At the rigid-ion Morse (force field) level, hematite (Fe2O3) ((0001)-plane biaxial strain: +1.5%) shows an energy relative to the unstrained cell of 5.261 meV/atom and a mean in-plane stress, positive in tension of 5.834 GPa.

According to PBE+D3(BJ), TiReS4 [P-6m2] has a density of 5.690 g/cm³, a mean distance to the nearest neighbour of 2.404 Å, a lattice constant a of 3.256 Å, a lattice constant c of 11.52 Å and a mean distance from the Ti site to its 6 nearest neighbours of 2.413 Å.